According to HSE06, LiZr2Te3 in R3m has a net magnetization of 0.02 μ_B/atom.
At the LDA level, WReTe2 in Pm shows a net magnetization of 0.00 μ_B/atom.
At the r2SCAN level, O₂ScTl in No. 31 shows a net magnetization of 0.00 μ_B/atom.
At the r2SCAN level, F₅KZn₂ in No. 65 shows a net magnetization of 0.00 μ_B/atom.